Calculated properties

Formula	Case	Functional	Remark	Activation energy Ea with respect to the adsorbed reactant state [eV]	Transition state energy ETS referenced to the free reactants [eV]	Backward activation energy Ea,b (adsorbed products as reference) [eV]	Overall energy barrier (largest increase from any state to a subsequent one, including desorption) [eV]
hydroxylated α-cristobalite SiO₂(101) (4.9 OH/nm², single silanols)	etch step (*O)SiF2(CH3) + HF(g) + H2O(g) → *OH + H2O(g) + SiF3(CH3)(g) (HF breaking the last Si-O back bond, with H2O as the proton's relay), 1.63 nm² cell	HSE06-D3(BJ)//r²SCAN+rVV10 with a ωB97M-V cluster correction	r2SCAN+rVV10 missed its lab check on barriers	0.93	-0.37	0.61	1.35